PBE0-D3(BJ)/SMD//B3LYP-D4 run on combined attack of HF and H3O⁺ on a Si(OSiH3)3-OH cluster representing SiO2 with Si–O bond rupture in aqueous medium, 1 M pre-complexed etchant, +3 explicit H2O, associative route (remark: this method missed its lab check) finished: maximum Gibbs energy rise from the reactants or any minimum to a later transition state at 25 °C = 77.3 kJ/mol, log10 of the Eyring rate constant per bond (s⁻¹) at 25 °C and 1 M preassociated etchant = -0.8
RPBE on rescaled rev-vdW-DF2 geometries run on substitutional C at a top-layer Al site of the Al-terminated Al3Ta(110) surface, carbon relaxes away from the ideal site (remark: the same calculation in rev-vdW-DF2 missed its lab check on pure metals) finished: substitution energy of C for Al (C referenced to gas-phase CH4 minus 2 H2, Al to solid Al) = 3.79 eV, segregation energy E_seg with respect to the same type of site at a depth of 5.3 Å (negative if this site is favoured) = -0.31 eV
r²SCAN with semicore states run on a-Ga-Zn-O (cation ratio Ga:Zn = 1:1), Zn atom (bonded to 4 O at 1.89 to 2.11 Å), sample 2, generated by quenching, no defect introduced (remark: such values missed their lab check; a learned potential made the glass) finished: ⁶⁷Zn NQCC (C_Q) = 19.9 MHz
transition-state theory on r²SCAN+rVV10 run on a-HfO2 (6.7 OH/nm²), (cyclopentadienyl)tris(dimethylamido)hafnium adsorbed, cell footprint 1.19 nm², gas pressure set to 10 Pa (remark: not checked against measurements; includes a rearrangement of the surface; one patch of a glass that a learned potential made) finished: log10 of the equilibrium fractional coverage by the intact molecule at 250 °C, ignoring reactions = -3.6
HSE06 (partly with r²SCAN force constants) + T-matrix and Boltzmann transport run on AlN, Bi substituting for Al, neutral, averaged over directions (remark: the same calculation in r2SCAN missed its lab check) finished: threshold defect concentration (10% decrease in lattice thermal conductivity κ_lat, 300 K) = 1.2e+18 cm^-3, threshold defect concentration (50% decrease in lattice thermal conductivity κ_lat, 300 K) = 2.9e+19 cm^-3
r²SCAN+rVV10 run on (111) face of silicon with one hydrogen atom chemisorbed on each outermost atom, band of the bend of SiH bonded to three Si (10 modes per cell) at the reacting site before the step Si-H* + Hf(NEtMe)4 → Si-Hf(NEtMe)3* + HNEtMe, 1.2 nm² per periodic cell finished: position of the band's lowest-lying mode in the harmonic approximation = 622 1/cm, harmonic wave number of the uppermost mode in the band = 638 1/cm
RPBE ΔSCF on r²SCAN+rVV10 geometries run on bare W(110) surface, C atom (in CH3; bonded to 3 H, and to 3 W of the surface; one of 2 alike) of reacted HfCp2Me2 (split into C10H10Hf (on W) and 2 × CH3 (on W)), at a coverage of 0.88/nm² (remark: not checked against measurements; other products may be lower) finished: core-level C 1s binding-energy shift (relative to C bonded to 3 H and Hf in gaseous HfCp2Me2, after adding the adsorbate-free surface's work function) = 0.68 eV
ωB97X-D3(BJ) run on gaseous HfOBr2⁺, doublet, cation of: dibromooxohafnium finished: harmonic frequency 1 of 6 (lowest to highest) = 62 1/cm, harmonic frequency 2 of 6 (lowest to highest) = 82 1/cm, harmonic frequency 3 of 6 (lowest to highest) = 118 1/cm, harmonic frequency 4 of 6 (lowest to highest) = 298 1/cm, harmonic frequency 5 of 6 (lowest to highest) = 326 1/cm, harmonic frequency 6 of 6 (lowest to highest) = 684 1/cm
HSE06 (partly with r²SCAN force constants) + T-matrix and Boltzmann transport run on gallium arsenide, C_As, q = -1, defect density 1×10²⁰ cm⁻³, without phonon-carrier scattering (remark: the same calculation in r2SCAN missed its lab check on dopants that give free carriers; the defect's scattering is probably a little low) finished: ⟨τ_ph-def⁻¹⟩ at 0.5 THz (IFC perturbation only) = 0.0029 ns⁻¹, ⟨τ_ph-def⁻¹⟩ at 1 THz (IFC perturbation only) = 0.090 ns⁻¹, ⟨τ_ph-def⁻¹⟩ at 1.5 THz (IFC perturbation only) = 0.97 ns⁻¹, ⟨τ_ph-def⁻¹⟩ at 2 THz (IFC perturbation only) = 9.1 ns⁻¹, ⟨τ_ph-def⁻¹⟩ at 3 THz (IFC perturbation only) = 68 ns⁻¹, ⟨τ_ph-def⁻¹⟩ at 4 THz (IFC perturbation only) = 25 ns⁻¹
r²SCAN+rVV10 run on amorphous SiO2 surface bearing 4.1 Si-CH3 groups per square nanometer, etch step (*O)3Si(CH3) + HF(g) + HF(g) → (*O)3SiF + CH4(g) + HF(g) (HF replacing CH3, with a second HF as the proton's relay), four-coordinate Si site, Si-O = 1.61/1.64/1.66 Å and Si-C = 1.84 Å in the initial state, 1.84 Å bond dissociates, 1.45 nm² periodic cell (remark: one patch of a glass that a learned potential made; one site of one small amorphous model) finished: Si-F distance at the transition state (a bond that the reaction forms) = 2.30 Å, F-H distance at the transition state (a bond that the reaction forms) = 1.18 Å, C-H distance at the transition state (a bond that the reaction forms) = 1.20 Å, F-H distance at the transition state (a bond that the reaction breaks, shorter of two) = 1.11 Å, F-H distance at the transition state (a bond that the reaction breaks, longer of two) = 1.52 Å, scissile Si–C bond length in the transition structure = 2.05 angstrom
harmonic transition-state theory on RPBE//rev-vdW-DF2 run on decomposition of surface-bound Al(CH3)2F to surface-bound Al(CH3)2 and fluorine adatom on Rh(211) (remark: the barrier may be far too high, as the path may not begin at the reactant's lowest pose) finished: lg(k_fwd/s⁻¹) at 200 °C = 0.7, lg(k_fwd/s⁻¹) at 300 °C = 2.9, lg(k_fwd/s⁻¹) at 400 °C = 4.5, 300 °C reverse rate constant per site at unit coverages, log10(k/s⁻¹) = 11.7, log₁₀ of the surface reaction probability per collision from the gas phase at 300 °C = -3.5
ωB97M-V//ωB97X-D3(BJ) run on the gas-phase dissociation SiHFCl2⁺ → SiHFCl⁺ + Cl (remark: not checked against measurements) finished: E_diss at 0 K = 1.31 eV
scalar-relativistic MP2 run on B + Br system (two neutral atoms in free space), lowest-lying state found, central collision (b = 0), energy in the centre-of-mass frame (remark: not checked against measurements) finished: minimum internuclear distance at a collision energy of 1 eV = 1.368 angstrom, minimum internuclear distance at a collision energy of 3 eV = 1.318 angstrom, minimum internuclear distance at a collision energy of 10 eV = 1.200 angstrom, minimum internuclear distance at a collision energy of 30 eV = 1.027 angstrom, minimum internuclear distance at a collision energy of 100 eV = 0.779 angstrom, minimum internuclear distance at a collision energy of 300 eV = 0.551 angstrom
ωB97M-V/SMD//B3LYP-D4 with no outer waters run on uncharged aqueous species [Ru(OH)3(H2O)3], octahedrally coordinated, doublet spin state finished: Ru charge in Knizia's intrinsic atomic orbital scheme = 1.30 e, mean IAO partial charge on the H₂O ligands = 0.15 e, IAO group charge averaged over the hydroxide ligands = -0.58 e, most positive IAO partial charge among the hydrogen atoms = 0.436 e, spin population on Ru = 0.87
DFT-PBEsol run on titanium trialuminide (space group I4/mmm), off-center F on the Al site, Al site, Wyckoff position 4d, Al3Ti-type (D0_22) (remark: not checked against measurements) finished: formation energy relative to the most stable F site in the extreme Al-rich limit, where a native defect has zero formation energy = 2.27 eV, formation energy relative to the most stable F site in the extreme Ti-rich limit, where a native defect has zero formation energy = 0.56 eV, E_f − E_f,min for F sites at mid-range chemical potentials = 1.03 eV
DFT-PBEsol run on cubic indium oxide, vacancy-mediated N diffusion on the O sublattice, path: the lowest for long-range travel, charge +1 (remark: a rival form or path lies close; not checked against measurements) finished: minimum eigenvalue of ΔP_ij = P_ij(saddle) − ⟨P_ij(ground state)⟩, averaged over orientations, P being the elastic dipole tensor (positive for expansion) = 0.9 eV, intermediate principal value of the saddle-point elastic dipole tensor relative to the orientation-averaged ground state (positive = expansive) = 3.5 eV, highest principal value of the activation elastic dipole tensor (saddle point minus orientation-averaged ground state, positive for expansion) = 7.3 eV
DFT-r2SCAN run on Al-doped monoclinic HfO2 (P21/c) with 6.25% of cation sites doped, charge-compensating O vacancies on 1.56% of O sites and uncompensated O vacancies on a further 3.12%, no applied stress, one SQS realization with cell contents Hf30Al2O61 (remark: not checked against measurements) finished: shortest edge length of the pseudo-cubic unit cell = 5.110 angstrom, pseudocubic lattice parameter b_pc, with a_pc ≤ b_pc ≤ c_pc = 5.138 angstrom, max(a_pc, b_pc, c_pc) = 5.278 angstrom
PBEsol (partly with r²SCAN force constants) + T-matrix and Boltzmann transport run on ZnInGaO4 (space group R3m), Pt on Zn's site, ordered model, charge +2, 2 unpaired electrons, no free-carrier scattering, 1e20 defects/cm³, 300 K, relaxation-time approximation (remark: the same calculation in r2SCAN missed its lab check on dopants that give free carriers; the defect's scattering is probably a little low; leaves out scattering by the defect's spin or reorientation; the real, disordered material conducts heat much less well) finished: frequency below which phonons carry 50% of the heat = 1.8 THz, Λ_ph at 50% cumulative κ_ph = 110 nm
r²SCAN+rVV10 run on β-Si3N4(0001) surface terminated with 6.0 NH2 and 6.0 NH per nm², band of the scissor of NH2 bonded to Si (2 modes per cell) at the reacting site before the step N-H* + SiMe2(NMe2)2 → N-SiMe2(NMe2)* + HNMe2, 1.5 nm² per periodic cell (remark: such values missed their lab check in r2SCAN+rVV10) finished: position of the band's lowest-lying mode in the harmonic approximation = 1526 1/cm, harmonic wave number of the uppermost mode in the band = 1530 1/cm
rev-vdW-DF2 run on interstitial oxygen just below the silicon-terminated (112) surface of tetragonal MoSi2, adsorbate density 4.8 O nm⁻² (4/cell), lowest-energy position of the weakest-bound atom for depths from 2.15 to 4.3 Å, remaining adsorbates on the surface (remark: a host atom moved far off its site) finished: height of O relative to the top atomic plane of the clean surface = -2.84 angstrom, nearest-neighbor O–Si distance = 1.74 angstrom, nearest-neighbor O–Mo distance = 2.14 angstrom, minimum separation between this O and the remaining O adatoms = 4.92 angstrom, net Bader charge of O = -1.37 e
DFT-r2SCAN run on amorphous In-Ga-Zn oxide (In:Ga:Zn = 2:1:2), In atom (bonded to 5 O at 2.06 to 2.21 Å), defect-free, quenched sample 2 (remark: such values missed their lab check, which had only other elements; a learned potential made the glass) finished: ¹¹⁵In quadrupolar coupling constant C_Q = 116 MHz, quadrupolar asymmetry parameter η_Q = 0.84
r²SCAN molecular dynamics run on pristine Pt(111), one impact of a neutral 4 eV Xe atom, incident angle 45° (0° = normal), undeflected path 1.61 Å from one Pt and 1.20 Å from a second, both in the topmost layer, sample at 0 K (remark: one trajectory, not a mean) finished: max. Xe depth relative to the highest host atom (positive below, negative above) = -2.06 angstrom, shortest distance reached between the projectile and any platinum atom = 2.38 angstrom, maximum recoil energy of any Pt target atom = 0.35 eV
PBEsol ΔSCF on r²SCAN+rVV10 geometries run on bare Mo(110) surface, surface Mo atom (bonded to 10 Mo, and to O and Ru of the adsorbate; level with the adsorbate-free surface's top heavy atom; one of 3 alike) beside reacted RuO4 (split into ORu (on Mo) and 3 × O (on Mo)), at a coverage of 0.89/nm² (remark: its lab check passed, but had no case like this; other products may be lower) finished: Mo 3d5/2 XPS peak position on a Fermi-referenced binding-energy scale calibrated with one measured line = 227.88 eV, molybdenum 3d5/2 core-electron binding energy shift (ΔCEBE) from the same level in the substrate = -0.02 eV
PBE0-D3(BJ) on r²SCAN+rVV10 geometries run on glassy La2O3, one H2O molecule, site of lowest insertion energy in one supercell, nearest atom of the unperturbed glass 2.51 Å from its center, tightest contact H–O 1.54 Å (remark: not checked against measurements; a learned potential made the glass; for the intact gas, which may also react with the glass) finished: solution energy (relative to the free gas, negative if bound) = -0.98 eV